Sc2InN3 (Immm), -1.2% uniaxial strain along [100] | PBE | cell parameter a 3.211 Å | cell length b 4.602 Å | c lattice constant 9.684 Å | volumetric mass density 5.727 g/cc | average nearest-neighbor distance 2.237 Å | shortest In–neighbor distance in the first coordination shell 2.301 Å